Simulation summary

copper zinc gallium selenide CuZn2GaSe4 in No. 160, ε_biax = -1% in the (0001) plane | r²SCAN | N(E) within ~0.2 eV of E_F 0.211 states/eV per atom | strain-induced change in total energy 1.866 meV/atom | avg. in-plane stress (+ = tension) -1.336 GPa
ZrSeTe, 2D slab | PBEsol | ⟨d_NN⟩ 2.752 angstrom | thickness t measured between outermost atomic centres 3.526 angstrom | length of lattice vector a 3.747 angstrom | average Zr-site bond length (6 nearest neighbors) 2.795 angstrom
ordered Hf0.5Zr0.5N in No. 187, -0.8% [1-100] uniaxial strain | PBEsol (remark: doubtful) | Fermi velocity averaged over the Fermi surface 4.790 10⁵ m/s
ordered In0.25Ga0.5Sc0.25N in No. 156, uniaxially strained by +1% along [0001], zero transverse strain | PBEsol (remark: doubtful) | relative permittivity ε_r (electronic contribution, averaged over directions) 6.836